Ge5 Pb3 Se2 Te6 (Cm, No. 8), +1% [100] uniaxial strain
functional: r2SCAN
remark: doubtful
directional harmonic mean hole mass ⟨1/m_h*⟩⁻¹: 0.299 m0